DFT results

Formula & Symmetry & System & Theory & Remark & Result \\
\hline
MnO$_{2}$ & Pnnm & +1.5% biaxial strain in the (001) plane, other dimensions held & DFT-PBEsol & - & net spin moment 0.00 Bohr magnetons per atom \\
Zr$_{3}$TaSe$_{8}$ & R$\bar{3}$m & - & GFN1-xTB (tight binding) & doubtful: it relaxed to a cell whose proportions differ from the given one's by over 8% & DOS within ~0.4 eV of E$_{F}$ 0.654 states/eV per atom \\
MgTiBr$_{6}$ & R$\bar{3}$ & - & WC & - & hole eff. mass (directional harmonic avg.) 0.578 m0; Voigt–Reuss–Hill shear modulus 18.81 GPa; Young's modulus (Voigt–Reuss–Hill average) 46.66 GPa; elastic stiffness c11 51.06 GPa; elastic stiffness c12 14.44 GPa \\
TiFePb2O6 & Fm-3m & - & DFT-r2SCAN & - & formation enthalpy -1.92 eV/atom \\
Y2ScGaO6 & R-3 & on the lattice of Y2ScAlO6 & B1WC & - & calculated lowest direct bandgap 6.120 eV; median optical transition energy 10.15 eV \\
Mn$_{2}$O$_{3}$ & R$\bar{3}$ & -3% biaxial strain in the (0001) plane & DFT-r2SCAN & - & lowest ω$_{opt}$(Γ) (< 0 if imaginary) -57.40 1/cm \\
Cu$_{7}$Sn & Fm$\bar{3}$m & - & DFT-r2SCAN & - & formation enthalpy 0.06 eV/atom \\
Ga$_{4}$NP$_{2}$As & Pm & - & PET-OMAD-S (machine-learned potential) & - & Voigt–Reuss–Hill shear modulus 48.01 GPa; Young's modulus (Voigt–Reuss–Hill average) 121.7 GPa; Poisson's ratio (Voigt–Reuss–Hill average) 0.267; theoretical Vickers hardness (H$_{v}$, empirical model) 7.249 GPa; v$_{L}$ (polycrystal) 5.546 km s⁻¹; polycrystalline shear wave velocity 3.125 km s⁻¹ \\
Fr2NiF6 & Fm-3m & - & DFT-HSE06 & - & cell parameter a 9.185 angstrom; density ρ 5.304 g/cm³; average nearest-neighbor distance ⟨d$_{NN}$⟩ 2.114 angstrom \\
CoAl$_{3}$ & P6$_{3}$/mmc & - & rMS-RPBEl & - & DOS within ~0.2 eV of E$_{F}$ 0.208 states/eV per atom \\
In$_{3}$GaSe$_{3}$S & R3m & +2.4% shear strain between [11-20] and [0001] & vdW-DF2 & - & hole eff. mass (directional harmonic avg.) 0.135 m0 \\
NiPd$_{2}$CuSn$_{4}$ & C2/m & - & PBEsol+DMFT & - & maximum long-time d-shell magnetic moment in the paramagnetic phase 0.065 μ_B; largest instantaneous d-shell moment m$_{inst}$ 0.956 μ_B; QP mass enhancement 1.075 \\